Computed values

compound  case  theory  remark  ¹⁷O quadrupole coupling constant (C_Q) [MHz]  EFG asymmetry parameter η
low-density amorphous structure of InGaZnO4 at 5.53 grams per cubic centimetre  O atom (bonded to 1 Ga and 2 Zn; to 1 Ga and 3 Zn without the defect; 2.24 Å from the defect) at interstitial H (charge -1; as a hydroxyl; nearest metals Zn at 2.4 Å, Zn at 2.4 Å, Ga at 2.5 Å, In at 2.9 Å and Ga at 2.9 Å)  r²SCAN  such values missed their lab check; a learned potential made the glass; metals trap two of the electrons, and in HSE06 such forms are almost never as stable as charge +1; includes a lasting rearrangement of the glass  3.86  0.72